KNaCd2Br6 (R3, No. 146) / r2SCAN+rVV10 / electron effective mass for density of states calculations 0.36 m_0 / NC (300 K) 5.4e+18 cm⁻³ / energy separation to the next conduction band 3.18 eV / hole effective mass mh* 2.1 m_0 / DOS effective mass m*_DOS (holes) 7.8 m_0 / 300 K effective density of valence-band states NV 5.5e+20 cm⁻³
Fe2Al9Si4O24 (C2/m) / r2SCAN+U / E_f -3.10 eV/atom
Ti2RuPdSb2 (I-42d) / r2SCAN / effective mass of conduction electrons within the a–b plane 1.3 m_0 / c-axis electron effective mass 2.2 m_0
Nb5Rh4Au (P4/mmm) / r2SCAN / Nb–Rh nearest-neighbor distance 2.77 Å / shortest Au–Au bond length 2.84 Å